Computed values

Task: estimate the r2SCAN+rVV10 result for amorphous aluminum silicon oxynitride (Si/(Al+Si) = 0.35, N/(N+O) = 0.07) (remark: a learned potential made the glass).
Answer: gravimetric density 2.865 g/cc, Young's modulus 131.150 GPa, mean number of nearest neighbours around a cation 4.329, mean bond length ⟨d⟩ 1.759 Å and formation energy -2.945 eV per atom

Task: estimate the r2SCAN+rVV10 result for amorphous Si0.95Ba0.05O1.95 (remark: a learned potential made the glass).
Answer: specific mass 2.48 g/cc

Q: What does r2SCAN+rVV10 give for amorphous In55Zn45 oxide (remark: a learned potential made the glass)?
A: The gravimetric density is 6.389 g/cc, the Young's modulus is 98.079 GPa, the mean number of nearest neighbours around a cation is 4.962, the mean bond length ⟨d⟩ is 2.095 Å and the formation energy is -1.666 eV per atom.

Task: estimate the r2SCAN meta-GGA result for amorphous Fe67B25P8 (remark: a learned potential made the glass).
Answer: specific mass 6.98 g/cc